First-principles data

Q: What does hybrid DFT (HSE06) give for triclinic CaNi2O4 (P-1)?
A: The highest Ni on-site moment magnitude within atom-centered spheres is 0.89 μ_B and the highest O on-site moment magnitude within atom-centered spheres is 0.16 μ_B.

Task: estimate the DFT (r2SCAN) result for rhombohedral Cu2AuSn4 (R-3m).
Answer: Fermi-level DOS including spin-orbit effects 0.34 per eV per atom

Q: What does r2SCAN+U give for monoclinic Zn2CoAsO6 (C2/c)?
A: The Co NQCC (absolute value) is 35.5 MHz, the highest nuclear quadrupole resonance frequency of cobalt is 7.54 MHz, the zz component of the As electric-field-gradient tensor in its principal axis system is -3.72 ×10²¹ V/m², the As-site field-gradient asymmetry parameter is 0.53, the As NQCC (absolute value) is 28.0 MHz and the highest nuclear quadrupole resonance frequency of arsenic is 14.6 MHz.

Task: estimate the DFT (r2SCAN) result for orthorhombic CeScS3 (Cmcm).
Answer: spontaneous magnetization 0.11 T and spin polarization at the Fermi level 81 %

Task: estimate the r2SCAN+rVV10 result for triclinic C16H24CoN6O12 (P-1).
Answer: c-axis hole effective mass 49 m₀

Task: estimate the DFT (r2SCAN) result for orthorhombic Co2RhAl8 (Immm).
Answer: average interband dielectric loss factor ε″ over the 800–2500 nm band 32

Task: estimate the r2SCAN+rVV10 shifted to the HSE06 gap result for monoclinic Sc2OCl3 (C2/m).
Answer: theoretical optical absorption onset relative to Eg 0.00 eV, E_onset (direct absorption, α = 10/μm) 1.49 eV, α_direct at λ = 589 nm 36 per μm and ideal PCE at 0.5 μm absorber thickness (direct transitions only) 32.6 %

Task: estimate the r2SCAN+rVV10 result for monoclinic HoYNBr3 (C2/m).
Answer: mean Bader effective charge QB of Ho 1.93 e, mean Bader effective charge QB of Y 2.06 e, mean Bader effective charge QB of N -1.83 e and mean Bader effective charge QB of Br -0.72 e

Q: What does DFT (r2SCAN) give for monoclinic CaCuSbSe3 (P2_1/m)?
A: The electron effective mass along the b axis is 0.15 m₀, the electron effective mass along a direction 2° from [100] is 0.41 m₀ and the electron effective mass me* at 2° from the (001) normal is 8.1 m₀.

Task: estimate the DFT (r2SCAN) result for cubic Ti6SnSb (Pm-3).
Answer: heat of formation -0.4 eV/atom

Task: estimate the DFT (r2SCAN) result for monoclinic Ca5CrN5 (C2/m).
Answer: mean Bader effective charge QB of Ca 1.42 e, mean Bader effective charge QB of Cr 1.71 e and mean Bader effective charge QB of N -1.68 e

Task: estimate the DFT (r2SCAN) result for orthorhombic La2Cu2Sn (Cmmm).
Answer: Fermi-level DOS including spin-orbit effects 0.70 per eV per atom

Q: What does DFT (r2SCAN) give for FeRhPt14 (Amm2)?
A: The ⟨V_Bader⟩(Fe) is 9.6 Å3, the ⟨V_Bader⟩(Rh) is 13.8 Å3 and the ⟨V_Bader⟩(Pt) is 15.6 Å3.

Q: What does DFT (r2SCAN) give for hexagonal Ti6IrGe2 (P-62m)?
A: The ⟨V_Bader⟩(Ti) is 12.0 Å3, the ⟨V_Bader⟩(Ir) is 26.9 Å3 and the ⟨V_Bader⟩(Ge) is 24.2 Å3.

Q: What does r2SCAN shifted to the HSE06 gap give for rhombohedral Th3NpN6 (R-3)?
A: The zero-frequency electronic refractive index is 2.74, the ε∞ is 7.50, the 589 nm refractive index is 2.96, the long-wavelength birefringence is 0.079, the birefringence at 589 nm is 0.113 and the E_onset (direct absorption, α = 1/μm) is 2.83 eV.

Task: estimate the DFT (r2SCAN) result for monoclinic Ti2TaW2Mo4 (C2/m).
Answer: resistivity–mean free path product along the worst axis 12.4 ×10⁻¹⁶ Ω m²

Task: estimate the DFT (r2SCAN) result for monoclinic Hf2IrGe (P2_1/m).
Answer: ε″ (interband, 0.5 eV) 40, ε″ (interband, 0.75 eV) 27, ε″ (interband, 1 eV) 24, ε″ (interband, 1.25 eV) 25, ε″ (interband, 1.5 eV) 21 and ε″ (interband, 2 eV) 18

Task: estimate the r2SCAN+rVV10 result for CsPbBiCl6 (P312).
Answer: c-axis hole effective mass 8.2 m₀

In experiments on LiGaSe2 (Pna21), the band gap is 3.57 eV.
Q: What does hybrid DFT (HSE06) give for LiGaSe2 (Pna21)?
A: The theoretical VBM–CBM gap is 3.2 eV.

Task: estimate the r2SCAN+SOC result for rhombohedral KZn4As3 (R-3m).
Answer: spin-splitting energy ΔE (VB) 0.00 meV, k-linear spin-splitting coefficient of the valence band 0.00 eV Å, spin-orbit-induced spin splitting in the conduction band 0.00 meV and spin-splitting coefficient αCB 0.00 eV Å

Task: estimate the DFT (r2SCAN) result for tetragonal ScHfRuAl (P4mm).
Answer: ε″ (interband, 0.5 eV) 25, ε″ (interband, 0.75 eV) 27, ε″ (interband, 1 eV) 24, ε″ (interband, 1.25 eV) 27, ε″ (interband, 1.5 eV) 28 and ε″ (interband, 2 eV) 29

Task: estimate the r2SCAN+U shifted to the HSE06 gap result for monoclinic Ca2MgFeSi4O12 (C2).
Answer: E_onset (direct absorption, α = 1/μm) 5.51 eV, theoretical optical absorption onset relative to Eg 1.67 eV, E_onset (direct absorption, α = 10/μm) 6.98 eV, α_direct at λ = 589 nm 0.00 per μm and ideal PCE at 0.5 μm absorber thickness (direct transitions only) 0.0 %

Q: What does r2SCAN+rVV10 give for orthorhombic La3SiSb (Cmmm)?
A: The reflectivity at 450 nm is 46 %, the reflectivity at 550 nm is 49 %, the reflectivity at 633 nm is 48 % and the reflectivity at 650 nm is 48 %.

Task: estimate the DFT (r2SCAN) result for tetragonal La2RuRh3Si4 (P-4m2).
Answer: resistivity–mean free path product along the worst axis 22.9 ×10⁻¹⁶ Ω m²